## Na4Ag3F8 [Cmmm]
r²SCAN results
density: 4.51 g/cm³
cohesive energy: 3.45 eV/atom
states at Fermi level: 0.174 per eV per atom

## CaMn2Bi2 [P21/m]
r²SCAN results
density: 7.12 g/cm³
energy above competing phases: 33 meV/atom
cohesive energy: 3.01 eV/atom

## Y2MnCo3 [Pmna]
r²SCAN results
density: 6.98 g/cm³
cohesive energy: 4.38 eV/atom
states at Fermi level: 0.57 per eV per atom

## Cs2Li3CrTe4 [Ibam]
r²SCAN results
density: 4.26 g/cm³
energy above competing phases: 37 meV/atom
cohesive energy: 2.89 eV/atom
states at Fermi level: 0.37 per eV per atom

## SrIn2Te2Cl2 [P3m1]
r²SCAN+rVV10 results
density: 4.52 g/cm³
energy above competing phases: 47 meV/atom
cohesive energy: 3.58 eV/atom

## Li3TaO4 [P63mc]
HSE results
density: 4.91 g/cm³
energy above competing phases: 28 meV/atom

## tulameenite (FePt2Cu)
r²SCAN results
density: 15.46 g/cm³
energy above competing phases: 22 meV/atom
cohesive energy: 5.27 eV/atom
states at Fermi level: 0.28 per eV per atom
observed: density 14.9 g/cm³ (tulameenite)

## FeCo3CuAl3 [R-3m]
r²SCAN results
density: 6.66 g/cm³
energy above competing phases: 51 meV/atom
cohesive energy: 4.55 eV/atom
states at Fermi level: 0.37 per eV per atom